[r²SCAN] hexagonal YbAuIn in P-62m, #189, (0001) facet, outermost layer Yb3Au, subsurface Au2In3: work function = 3.06 eV
[r²SCAN] tetragonal Fe5SiB2 in I4/mcm, #140, (001) facet, outermost layer a half layer of Si, subsurface 2 Fe: work function = 4.69 eV
[r²SCAN] tetragonal LaRu2GeP in I4mm, #107, (101) facet, outermost layer Ru, subsurface P: work function = 4.64 eV
[r²SCAN] FeB-type TiSi, (100) facet, outermost layer Ti, subsurface Si: work function = 2.89 eV
[r²SCAN] ZrCu in Cm, (010) surface, ending in Zr2Cu2 over Zr: work function = 3.81 eV
[r²SCAN] Y-123 (Ba2YCu3O7), (010) facet, outermost layer Cu3O4, subsurface Ba2YO3: work function = 6.16 eV; vs lab value: Ba2YCu3O7 (Pmmm): work function = 6.1 eV (approximate)
[r²SCAN] orthorhombic VPd2 in Immm, #71, (011) facet, outermost layer Pd, subsurface V: work function = 4.70 eV
[r²SCAN] tetragonal Zr4RhIr in I422, #97, (110) facet, outermost layer a half layer of Zr, subsurface Zr: work function = 3.08 eV
[r²SCAN] cubic Co2CrAl in Fm-3m, #225, (100) facet, outermost layer 2 Co, subsurface CrAl: work function = 4.36 eV
[r²SCAN] MgHfRhIn in P4mm, (101) surface, ending in Rh over Hf: work function = 3.92 eV
[r²SCAN] Tm2Au2In in P4/mbm, (100) surface, ending in In over Au: work function = 4.33 eV
[r²SCAN] rhombohedral Cu3MgFe2O8 in R-3m, #166, (10-11) facet, outermost layer a half layer of Cu, subsurface Fe: work function = 5.22 eV
[r²SCAN] orthorhombic ordered NiGe0.5Si0.5 in Pmc21, #26, (010) facet, outermost layer Ge, subsurface Ni: work function = 4.57 eV
[r²SCAN] hexagonal TiNiGa in P-62m, #189, (11-21) facet, outermost layer Ni, subsurface Ga: work function = 4.54 eV
[r2SCAN+rVV10] orthorhombic Ba2SbTeSe5 in Cmc21, #36, (001) facet, outermost layer a half layer of Se, subsurface Te: work function = 4.89 eV
[r²SCAN] Ba2YbCu3O7 in Pmmm, (011) surface, ending in half a plane of Ba over Cu: work function = 3.89 eV
[r²SCAN] hexagonal ThAuSi in P-6m2, #187, (0001) facet, outermost layer Th, subsurface AuSi: work function = 3.51 eV
[r²SCAN] tetragonal Ta3Co5B2 in P4/mbm, #127, (001) facet, outermost layer 5 Co, subsurface Ta3B2: work function = 4.66 eV
[r²SCAN] trigonal Ti3NbAl2C2 in P3m1, #156, (10-10) facet, outermost layer Al (out of Ti2Al), subsurface TiNb (out of TiNbAl) and 2 C: work function = 4.16 eV
[r²SCAN] tetragonal RuZn3 in I4/mmm, #139, (101) facet, outermost layer a half layer of Zn, subsurface Zn, Zn and Ru: work function = 4.03 eV
[r²SCAN] hexagonal ErIrSn in P-62m, #189, (0001) facet, outermost layer Er3Ir, subsurface Ir2Sn3: work function = 3.17 eV
[r²SCAN] hexagonal LiSmGe in P-62m, #189, (10-10) facet, outermost layer LiSmGe, subsurface Li: work function = 2.70 eV
[r²SCAN] hexagonal Zr3CoNiIrAl3 in P-6, #174, (11-21) facet, outermost layer NiAl, subsurface Zr: work function = 4.32 eV
[r²SCAN] FeCo3Al2 in P4/mmm, (100) surface, ending in FeAl2 over 3 Co: work function = 3.77 eV